compound & symmetry & system & theory & remark & result \\
\hline
HfO$_2$, tetragonal, S.G. P42/nmc, cation sites 3.12% Mg and 6.25% Nb & - & fully relaxed Hf$_{29}$Nb$_2$MgO$_{64}$ supercell, one special quasi-random structure & DFT-PBEsol & the same calculation in r2SCAN+rVV10 missed its lab check & energy referenced to the polar Pca21 structure 59.9 meV per formula unit \\
reaction 1/2 Al(CH3CH(CH2)CH3)3(g) + IrCl(CO)3(g) → Ir(s) + 1/2 Al(CH3CH(CH2)CH3)Cl2(g) + CH3C(CH2)CH3(g) + 3 CO(g) + 1/2 H2(g) & - & - & optB88-vdW//rev-vdW-DF2 & this method missed its lab check, putting depositions too far uphill & electronic contribution to the reaction energy 1.52 eV; ΔG$_{rxn}$ (200 °C, each gas at 1 bar) -1.15 eV; ΔG$_{rxn}$ (300 °C, each gas at 1 bar) -1.64 eV; ΔG$_{rxn}$ (400 °C, each gas at 1 bar) -2.13 eV \\
oxidation of the Si–Ge bond in SiGe (modeled by the cluster Si(GeH$_3$)$_3$-GeH$_3$) by H$_2$O$_2$ combined with NH$_3$ in aqueous solution & - & extra explicit H2O: 3, etchant: 1 M and preassociated, oxidation: multistep & r2SCAN-D4/SMD//B3LYP-D4 & this method missed its lab check; ωB97M-V's barriers for Ge and SiGe are far above those from measured etch rates & Gibbs free energy of activation ΔG‡ at 25 °C for the greatest climb from the reactants or any previously reached minimum 62.0 kJ mol⁻¹; log10 of the pseudo-first-order Eyring rate constant per bond in s⁻¹ at 25 °C and 1 mol/L preassociated etchant 1.9 \\
rutile titanium dioxide & - & Cr dopant on a Ti site (Cr$_{Ti}$), charge -1, spin 3/2, about D2h symmetry, nucleus: Cr with 6 O at 1.98 to 2.00 Å, part of the defect and with the most spin & PBEsol on HSE06 geometries & transition-metal guests' couplings missed their lab check; the orbital term is left out, and may be large & ⁵³Cr isotropic hyperfine parameter a 25.9 MHz; ⁵³Cr dipolar hyperfine coupling A$_{dip}$ (A∥ = A$_{iso}$ + 2A_dip) 0.91 MHz \\
an N vacancy with added 2 H near the interface of Al2O3 on GaN(0001) & - & 1.5 Å into the GaN from interface 1, the Ga face, (0001), of GaN against Al2O3 & DFT-r2SCAN & one site in one model; the defect moves or rebonds away from this site; includes a wider rearrangement of the stack; the passivant doesn't stay bonded at the defect; its depth differs with its charge; not checked against measurements & binding energy (positive if bound) relative to 2 separate atoms of interstitial H 5.1 Å into the GaN (Fermi level at the VBM of GaN) 0.37 eV; binding energy (positive if bound) relative to 2 separate atoms of interstitial H 5.1 Å into the GaN (Fermi level at mid-gap of GaN) 1.05 eV \\
hafnium oxide (HfO$_2$) & Pca2$_1$, no. 29 & N–Zr defect pair (N$_{O}$–Zr$_{Hf}$), charge 0, spin 1/2, on the O site with 3 Hf at a mean 2.10 Å, about C1 symmetry, nucleus: Zr with 6 O at 2.04 to 2.24 Å and 1 N at 2.19 Å, part of the defect, 2.19 Å from the atom with the most spin & DFT-HSE06 & the isotropic part is numerically unsure by about 3 MHz; the electron may be partly the host's own; the isotropic part lacks core polarization & ⁹¹Zr isotropic hyperfine coupling constant 9.10 MHz \\
[PtCl(OH)$_3$]²⁻(aq) & - & singlet square-planar complex & B3LYP-D4/C-PCM with no outer waters & - & bond distance d(O–H) for the H with the most positive atomic charge 0.969 Å; zero-point energy 103.3 kJ mol⁻¹; coordination number of platinum 4 \\
the gas-phase ligand exchange HfH3F + BH3 → HfH4 + BH2F & - & - & collision-limit rate theory on ωB97M-V//ωB97X-D3(BJ) & not checked against measurements; no saddle was found, and the real rate may be far lower; the pair may be trapped as a complex & base-10 logarithm of an upper bound on the probability of reaction per collision (100 °C, high-pressure limit) -14.6; base-10 logarithm of an upper bound on the probability of reaction per collision (200 °C, high-pressure limit) -11.6; base-10 logarithm of an upper bound on the probability of reaction per collision (300 °C, high-pressure limit) -9.6; base-10 logarithm of an upper bound on the probability of reaction per collision (400 °C, high-pressure limit) -8.2 \\